Calculated properties

Al substituting for Fe in Mn2FeCo (Pmm2) (1 in 8) was studied in DFT-PBEsol, where its D(E) averaged from about 0.4 eV below to about 0.4 eV above E_F equals 1.194 states/eV per atom.
Pd5SnAs2 (Immm) was studied in DFT-PBEsol, where its volumetric mass density equals 10.03 g/cm³, its average distance from each atom to its closest neighbor equals 2.510 Å, its a-axis lattice constant equals 3.876 Å, its unit cell dimension b equals 5.695 Å, its c-axis length equals 12.02 Å and its Pd–neighbour distance averaged over the 9 closest atoms equals 2.750 Å.
YMnRuC₂ (#119) was studied in DFT (LDA), where its D(E) averaged from about 0.4 eV below to about 0.4 eV above E_F equals 0.658 states/eV per atom and its highest spin magnetic moment among all atomic sites equals 0.001 μ_B.
Within r2SCAN+SOC, the TaAu₂Cu(110) surface (#99) (4.1 Å film) is found to have a WF of 4.50 eV.